Computed values

Q: What does DFT-r2SCAN give for the polar Pca2₁ phase of ZrO2 with 6.25 cat.% Sc and Cl on 3.12% of anion sites (zero stress, one Zr30Sc2O62Cl2 special quasirandom structure (SQS)) (remark: not checked against measurements)?
A: The ε_∞ (mean) is 5.06.

Q: What does rev-vdW-DF2 give for solid Y(bipy)(hfac)3 (molecular crystal, space group P21/c, 8 formula units per primitive cell, hypothetical packing copied from the Dy analogue, an ordered model of a disordered crystal)?
A: The calculated density is 1.926 g cm⁻³ and the lattice repeat distance along the unique axis is 18.723 Å.

Q: What does r2SCAN+rVV10 give for an MFM capacitor at V = 0 (film: Pca21 Hf0.5Zr0.5O2 (001), both electrodes: ZrN (111) with N termination) (8 cation planes thick, ordered alloy, rock-salt ZrN strained to fit the film, abrupt single-domain model, polarization counted from cubic fluorite, at the interface that the polarization points toward) (remark: not checked against measurements; the electrode is strained by up to 6.7%; an electrode reconstructed; the film reconstructed here)?
A: The distance along the interface normal from the film's last cations to the 1st electrode layer is 2.45 Å, the out-of-plane buckling of the electrode's atomic layer adjacent to the film is 1.73 Å, the Bader charge per unit area of the electrode half nearer the interface is -1.77 e/nm², the mean O Bader charge (outermost O sites of the film) is -1.29 e and the height of the film's outermost O atom relative to its last cation plane is 0.54 Å.

Q: What does r2SCAN+rVV10//rev-vdW-DF2 give for the reaction Si2Cl6* → 2 SiCl3* on Si/Ti-terminated C54-TiSi2(131) (axes a < b < c) (remark: the same calculation in rev-vdW-DF2 missed its lab check; the path may rise further; only an estimate, as no saddle converged)?
A: The activation energy from the adsorbed reactant is 0.52 eV and the apparent activation energy relative to the gas-phase reactant is -0.69 eV.

Task: estimate the HSE06 + one-dimensional multiphonon theory result for the nitrogen–arsenic complex (N_i–As_N) in gallium mononitride (total magnetization (μB): 1 for q = 0, 0 for q = -1) (remark: the pair isn't bound at some charges; such values missed their lab check badly, and real capture can be far faster).
Answer: direct multiphonon electron capture cross-section at room temperature, charge state 0 7.9e-16 cm², direct multiphonon electron capture cross-section at 150 K, charge state 0 1.3e-15 cm², direct multiphonon electron capture cross-section at 450 K, charge state 0 5.6e-16 cm², nonradiative electron capture coefficient at room temperature, direct multiphonon emission, for a center initially in charge state 0 2.1e-08 cm³/s and thermal activation energy of σ_n near 300 K, electron capture at q = 0 -0.02 eV

Task: estimate the DFT-PBEsol result for an uncharged 180° domain wall in the SnS-prototype SnGeSe2 monolayer with germanium and selenium above and tin and selenium below (started on a row with a lower metal, two walls per 10 cells) (remark: not checked against measurements; the wall may be at a saddle, and functionals differ widely).
Answer: domain wall energy (negative if stripe domains are favored) 29.81 meV/Å, domain-wall width from the steepest row-to-row gradient 6.4 Å and ratio of the peak polar displacement between domain walls to that of the monodomain layer 0.98

Q: What does TASK give for C on O's site with added H near the interface of amorphous Al2O3 on β-Ga2O3(-201) (site 0.8 Å deep in the β-Ga2O3 layer from interface 1) (remark: one site in one model; shallow levels aren't counted; the passivant doesn't stay bonded at the defect; the defect moves or rebonds away from this site; includes a wider rearrangement of the stack)?
A: The stable charge state q for E_F at valence-band maximum of β-Ga2O3 is 7 e and the most stable charge state q with Fermi level at the conduction-band minimum of β-Ga2O3 is -1 e.

Task: estimate the DFT-HSE06 result for the hydrogen–fluorine complex (H_i–F_O) in theta-aluminium oxide (charge -1, spin 1/2, on the O site with 3 Al at a mean 1.83 Å, about C1 symmetry, nucleus: O with 3 Al at 1.78 to 1.85 Å, 3.37 Å from the atom with the most spin) (remark: this charge is never the stable one).
Answer: oxygen-17 hyperfine interaction tensor eigenvalue closest to zero -73.8 MHz, ¹⁷O A-tensor eigenvalue of intermediate magnitude -74.3 MHz, ¹⁷O A-tensor eigenvalue of largest magnitude -89.2 MHz and core contribution to the ¹⁷O Fermi contact term 2.46 MHz

Task: estimate the DD-PBE0 on HSE06 geometries result for a phosphorus-on-indium antisite defect (P_In) in indium monophosphide (charge +1, spin 1/2, about C3v symmetry, nucleus: P with 3 In at 2.56 to 2.57 Å and 1 P at 2.61 Å, with the most spin) (remark: its structure isn't quite that of the measured centre; the isotropic part lacks core polarization).
Answer: isotropic ³¹P hyperfine coupling constant 662 MHz and ³¹P anisotropic hyperfine coupling constant b (A∥ = a + 2b) 98.9 MHz

Task: estimate the r2SCAN+rVV10 result for rutile TiO2 with 2 In for Ti and 1 Mo for Ti in 16 formula units (lowest arrangement found, stress-free, space group P1, the ideal rutile cell's axes a ≤ b) (remark: not checked against measurements; the rutile cell can't hold a distortion that may lower it).
Answer: a-axis length 4.630 Å, unit cell parameter b 4.643 Å, lattice parameter c 3.001 Å, formula-unit volume 32.26 Å^3 and maximum deviation of the cell angles from 90° 0.9 deg

Q: What does r2SCAN+rVV10 on r2SCAN geometries give for Ag interstitial in a-SiOCN with 11% H (defect charge 0, ensemble average over cells) (remark: not checked against measurements; the glass is a bond-switching model)?
A: The diffusion barrier for 10 Å of travel starting at the global-minimum site is 1.02 eV.

Task: estimate the ωB97X-D3(BJ) result for the intermediate complex on the reactant side of the transition state for the gas-phase insertion SiH3N(CH3)2 + GeH2 → CH3N(CH3)SiH2GeH3 (singlet state).
Answer: d(Si–H) for the bond broken by the reaction 1.47 Å, Si-H MBO (bond broken on reaction) 0.97, Si–Ge distance (bond formed in the reaction) 3.17 Å, MBO(Si–Ge) for the bond formed during the reaction 0.07, Ge–H distance (bond formed in the reaction) 3.38 Å and MBO(Ge–H) for the bond formed during the reaction 0.00

Task: estimate the DFT-r2SCAN result for Bi diffusion along the coincidence interface of Rh(111) with Ti-terminated TiN(111) (matched at 16:13 surface cells, rotated by 13.9°, TiN strained by -0.4% and -0.4%) (remark: this method missed its lab check; an idealized interface).
Answer: Q along [-101] (formation + migration) 2.98 eV, Q along [1-21] (formation + migration) 2.98 eV, activation energy in the easiest direction minus the bulk value -0.20 eV and activation energy in the easiest direction minus the bulk value, plus the segregation energy -0.64 eV

Task: estimate the rev-vdW-DF2 result for an adlayer of EtCp on Co/Si-terminated CoSi2(110) (1.21 nm² of surface per periodic cell) (remark: not checked against measurements).
Answer: mean energy of formation per adsorbate from CH4(g) and H2(g) at 0.8 per nm² 6.04 eV, mean energy of formation per adsorbate from CH4(g) and H2(g) at 1.6 per nm² 6.08 eV, mean energy of formation per adsorbate from CH4(g) and H2(g) at 2.5 per nm² 6.10 eV, mean energy of formation per adsorbate from CH4(g) and H2(g) at 3.3 per nm² 6.37 eV and mean energy of formation per adsorbate from CH4(g) and H2(g) at 4.9 per nm² 6.81 eV

Task: estimate the LAK on r2SCAN geometries result for F-substituted anatase TiO2 (I41/amd) ([F] = 1.8×10²¹ cm⁻³, 3.12% of O sites) (non-SOC calculation, ordered array of neutral impurities, host at its undoped r2SCAN lattice constants) (remark: not checked against measurements).
Answer: doped-to-undoped band velocity ratio at the Fermi surface, corrected for supercell band folding 0.95, unfolded spectral weight at the Fermi level 97 %, F character of the band at the Fermi surface 0.1 % and pre-doping band weight on the replaced atom at E_F 0.1 %

Task: estimate the rev-vdW-DF2 result for an adlayer of NH on Al/Cu-terminated θ-CuAl2(101) (1.41 nm² cell) (remark: not checked against measurements).
Answer: mean energy of formation per adsorbate from NH3(g) and H2(g) at 0.7 per nm² -0.68 eV, mean energy of formation per adsorbate from NH3(g) and H2(g) at 4.3 per nm² -0.90 eV, mean energy of formation per adsorbate from NH3(g) and H2(g) at 6.4 per nm² -0.82 eV and mean energy of formation per adsorbate from NH3(g) and H2(g) at 8.5 per nm² -0.77 eV

Task: estimate the rev-vdW-DF2 result for an adlayer of CHC on Al-terminated D023-ZrAl3(110) (1.47 nm² cell) (remark: the surface itself rearranges; lies above a mixture of thinner and denser layers in rev-vdW-DF2).
Answer: work function for an areal density of 10.9 adsorbates per nm² 3.32 eV and q_Bader per adsorbate (average, 10.9 nm⁻²) -1.98 e

Q: What does DFT-PBEsol give for the band of the bend of OH bonded to Si (mixed with the Si-O stretch of OH bonded to Si; motion of the slab's own bonds; the lower in wavenumber of 2 such; 2 modes per cell) at the reacting site before the step O-Hf(C5H5)(OH)2* + H2O → O-Hf(OH)3* + CpH (earlier: HfCp(NMe2)3 binds at O-H and loses NMe2 as HNMe2, then H2O replaces the grafted group's NMe2 with OH, releasing HNMe2 (twice)) on low-cristobalite SiO2(101) (single-silanol coverage: 4.9 nm⁻²) (cell covering 1.6 square nanometres) (remark: such values missed their lab check in r2SCAN+rVV10)?
A: The harmonic vibrational frequency (intensity-weighted average) is 1001 cm-1.

Task: estimate the r2SCAN+rVV10//rev-vdW-DF2 result for the reaction SiH2I2* → SiH2I* + I* on Co/Si-terminated CoSi(100) precovered with 1.9 (Cp) per nm² (1.56 nm² cell) (remark: the same calculation in rev-vdW-DF2 missed its lab check on clean surfaces' barriers; the barrier may be too high, as the path starts above the reactants' lowest state; the slab's lower magnetic state isn't used; the clean surface's cell may differ in width).
Answer: change in transition-state energy from the clean surface, with both energies relative to the gas 0.57 eV

Task: estimate the DFT-PBEsol result for a rutile TiO2 supercell (8 formula units) containing 1 oxygen vacancy and 2 Sc substituting for Ti (most stable configuration found, (101)-oriented film pseudomorphic on MoO2, P1 symmetry, axes of the ideal rutile cell) (remark: not checked against measurements; the film keeps a shear from its dopants' order; undoped rutile TiO2 comes out much too soft; includes local shifts around the defects).
Answer: point-charge polarization with formal ionic charges 8.2 μC/cm2

Q: What does r2SCAN+rVV10 give for ZrO2 with the monoclinic P21/c structure and dual cation substitution by Ge (6.25%) and Sn (6.25%) (zero stress, one Zr28Ge2Sn2O64 special quasirandom structure (SQS)) (remark: not checked against measurements)?
A: The computed E_g (counting any defect levels) is 4.10 eV.

Q: What does DFT-HSE06 give for a rhenium dopant on a boron site (Re_B) in Al7BN8 in Cm (alloy with ordered site occupancies)?
A: The shortest Re–N bond length, q = +4 is 1.81 Å, the displacement of Re from the lattice site in charge state +4 is 0.12 Å, the shortest Re–N bond length, q = +3 is 1.84 Å, the displacement of Re from the lattice site in charge state +3 is 0.17 Å, the shortest Re–N bond length, q = +2 is 1.91 Å and the displacement of Re from the lattice site in charge state +2 is 0.25 Å.

Q: What does HSE06 on r2SCAN geometries give for an O atom (bonded to 1 In and 2 Ga; 3.63 Å from the defect) at an O vacancy with one H 2.4 Å away (charge -1; as H on metal; the missing O was bonded to 2 Ga and 1 Zn; the metals nearest to the vacant site are Zn at 1.4 Å, Ga at 1.4 Å, Ga at 2.0 Å, Zn at 3.4 Å and Zn at 3.7 Å) in amorphous InGaZnO4 quenched at 3 K/ps (remark: such values missed their lab check; a learned potential made the glass; it may ionize in a larger cell; metals trap two of the electrons, and in HSE06 such forms are almost never as stable as charge +1)?
A: The nuclear quadrupole coupling constant C_Q of ¹⁷O is 5.44 MHz.

Q: What does r2SCAN+rVV10 give for SiF4 adsorbed on the clean β-Ga2O3(010) surface (coverage 0.73 per nm², reacted: split into SiF3 (on Ga and O) and F (on Ga), 1 Si-F bond opened) (remark: not checked against measurements; the surface is metastable, as it has a lower form; other products may be lower)?
A: The energy of reactive adsorption from the gas phase, negative for exothermic adsorption is -2.64 eV.